formula	space group	theory	bulk modulus B0 [GPa]
Mg₂BaN₂	P2/m	PET-OMAD-S (machine-learned potential)	64
Pb4SnTe4S	C2/m	MACE-MPA-0 (machine-learned potential)	39
ordered AlP₀.₆Sb₀.₄	I4̄m2	PET-OMat-S+D3(BJ) (machine-learned potential)	71
In2Ga2AlSb3As2	Cm	MACE-MPA-0 (machine-learned potential)	48